Calculated properties

Calculations on Nd2InTe (R-3m) with r2SCAN+rVV10 yield a mass per unit volume of 6.86 g/cm³, a signed distance to the hull of all other phases (positive above) of 85 meV atom⁻¹ and an electronic density of states at the Fermi level N(EF) of 0.46 per eV per atom.
With r²SCAN, we obtain for intermetallic Co₃GaPb₂ (P6/mmm) a mass per unit volume of 9.97 g/cm³, a signed distance to the hull of all other phases (positive above) of 321 meV atom⁻¹, a cohesive energy of 3.50 eV atom⁻¹ and an electronic density of states at the Fermi level N(EF) of 0.59 per eV per atom.